Computed values

According to r²SCAN, CsLaCdTe3 (Cmcm, #63) has a ΔH_f of -1.39 eV/atom.
According to HSE, NaLaO2 (I4_1/amd, #141) has a ΔH_f of -2.74 eV/atom.
At the PBEsol with the coupling to phonons level, Hf2Si (I4/mcm) shows a γ of 3.83 mJ/(mol K²).
At the the Bethe-Salpeter equation (on r²SCAN's bands) level, K2MgPdF6 (C2/m, #12) shows a BSE binding energy of the lowest singlet exciton of 4.638 eV, an energy spacing from the lowest singlet exciton (S_1) to the first nondark one of 3603 meV and an E(S_1) − E(T_1) of 598.3 meV.
At the r²SCAN level, SmTaO4 (P2_1/c, #14) shows a static dielectric constant ε_0 of 34.0.
According to r²SCAN, K2InAlS4 (I-4, #82) has a ΔH_f of -1.30 eV/atom.
At the r²SCAN level, Sm2VO4(PO4) (C2/m, #12) (remark: 4f moments left out) shows a net magnetization of 0.00 μB/atom.
According to r²SCAN, NaLi2As (I-4m2) has an average volume per atom of 16.7 Å³/atom.
At the r²SCAN level, Zn2PbAs2 (P-3m1, #164) shows a net magnetization of 0.00 μB/atom.
At the HSE06+D3 level, Tl2O (P-3m1) shows a net magnetization of 0.00 μB/atom.
According to r²SCAN, Lu3InZr2F20 (P1, #1) has a D_calc of 4.42 g/cc and an atomisation energy per atom of 5.68 eV/atom.
According to r²SCAN+rVV10, Y6Ru2N3 (P4/mmm, #123) has a ΔH_f of -1.23 eV/atom.
According to PBEsol, quasi-harmonic to first order, Th2Pd3Ge4 (Amm2, #38) has an average linear thermal expansion coefficient from 300 to 1000 K calculated with PBEsol of 11.9 10⁻⁶/K, a mean linear thermal expansivity at room temperature calculated with the PBEsol functional of 11.5 10⁻⁶/K, a thermodynamic Gruneisen parameter γ_th from PBEsol at room temperature of 2.19 and an α_V B_T (300 K, PBEsol) of 4.58 MPa/K.
According to r²SCAN, Lu2CdS4 (Fd-3m) has an average lattice thermal conductivity κ_L at room temperature without isotope scattering (Boltzmann transport equation, r2SCAN) of 7.38 W/m·K and a Γ_4ph/Γ_total of heat-carrying phonons at room temperature (r2SCAN, BTE) of 9 %.
According to r²SCAN, anti-Ruddlesden-Popper Sr4Sb2O (I4/mmm, #139) has a net magnetization of 0.00 μB/atom.
At the r²SCAN level, GdReMnH7 (R3m, #160) shows a calculated smallest valence-to-conduction band separation at the same k-point of 0.08 eV.
According to r²SCAN, Ca2Cu2I (P6_3/mmc, #194) has a current spin polarization P (majority minus minority) of 0.0 % and a plasma frequency anisotropy (ω_p,max − ω_p,min) of 3.64 eV.
According to HSE06, on the structure from r²SCAN, BiTiBO5 (P2_1/c, #14) has an electronic contribution to the relative permittivity at the HSE06 level of 4.88.
At the r²SCAN level, CaScOsH6 (F-43m, #216) shows a maximum local magnetic moment of 0.43 μB, a μ_0M_s of 0.12 T, an unsigned degree of spin polarisation at E_F of 68 % and an energy of the lowest non-ferromagnetic order relative to the ferromagnetic state of 29 meV per magnetic atom.
According to r²SCAN with spin-orbit coupling, defect chalcopyrite HgGa2Te4 (I-4, #82) has a r²SCAN band gap including spin–orbit coupling of 0.84 eV.
At the anisotropic Eliashberg theory in PBEsol level, V3Re3OsSi (R-3m) shows a T_c (aniso. Eliashberg) of 0.0 K.
At the GGA-PBEsol level, Ca4TiN4 (P-1, #2) shows a calculated smallest valence-to-conduction band separation at the same k-point of 1.69 eV.
At the r²SCAN, from the Fermi surface level, Y2WRuB4 (Pmn21) shows a mean free-carrier plasma frequency ω_pl of 0.97 eV.
At the r²SCAN level, Rb4Au7Sn2 (R-3m, #166) shows a D_calc of 8.22 g/cc, an E_compound − E_competing phases of -24 meV per atom, an atomisation energy per atom of 2.96 eV/atom and a density of states at the Fermi level of 0.25 per eV per atom.
At the Boltzmann equation in PET-MAD, on a structure that the potential relaxed and DFT didn't level, KCaF3 (Cmcm, #63) (temperature: 300) shows a mean lattice thermal conductivity κ_L at room temperature (BTE, machine learning potential) of 2.87 W/m·K, a κ_L along the highest-κ_L direction (BTE, MLIP, 300 K) of 3.81 W/m·K, a min. principal κ_L (300 K, BTE, MLIP) of 1.83 W/m·K, a max/min LTC anisotropy at room temperature (MLIP-BTE) of 2.08, a directionally averaged lattice thermal conductivity κ_L of the isotopically pure crystal at room temperature from the phonon BTE with an ML potential of 2.88 W/m·K and an avg. phonon linewidth/frequency (300 K, BTE, ML potential) of 4.0 %.
According to r²SCAN+rVV10, Ba2Ag2I (R-3m) has a D_calc of 5.70 g/cc, an E_compound − E_competing phases of -28 meV per atom, an atomisation energy per atom of 3.28 eV/atom and a density of states at the Fermi level of 0.65 per eV per atom.
According to Boltzmann equation in PET-MAD, on a structure that the potential relaxed and DFT didn't, LiMgVO4 (Imma, #74) (temperature: 300) has a mean lattice thermal conductivity κ_L at room temperature (BTE, machine learning potential) of 4.24 W/m·K, a κ_L along the highest-κ_L direction (BTE, MLIP, 300 K) of 5.14 W/m·K, a min. principal κ_L (300 K, BTE, MLIP) of 3.10 W/m·K, a max/min LTC anisotropy at room temperature (MLIP-BTE) of 1.66, a directionally averaged lattice thermal conductivity κ_L of the isotopically pure crystal at room temperature from the phonon BTE with an ML potential of 4.26 W/m·K and an avg. phonon linewidth/frequency (300 K, BTE, ML potential) of 5.5 %.
At the r²SCAN level, Li2RhSi2 (I4/mmm) shows a D_calc of 4.24 g/cc, an E_compound − E_competing phases of 420 meV per atom, an atomisation energy per atom of 3.73 eV/atom and a density of states at the Fermi level of 0.26 per eV per atom.
According to HSE, MoAs2Te2 (P3m1, #156) has a calculated smallest valence-to-conduction band separation at the same k-point of 1.42 eV.
At the r²SCAN level, CaPdCu2Zn2 (Amm2) shows a 300 K resistivity of 8-nm-wide square nanowires calculated with the r²SCAN functional of 14.7 micro-ohm cm.
At the r²SCAN level, Li3MgPd2Ge2 (R-3m, #166) shows a plasma energy (minimum over polarisation directions) of 4.86 eV, a fraction of incident solar radiation absorbed by a flat surface of 38 %, a −Re(ε)/Im(ε) at a wavelength of 633 nm of 1.14, a reflectivity at 633 nm of 59 %, a light transmittance τ_v of a layer of thickness 10 nm under daylight illumination of 64 % and a reflectance contrast between polarisations at 633 nm of 29 points.
At the r²SCAN level, CuZnP (P6_3mc, #186) shows an average volume per atom of 15.9 Å³/atom.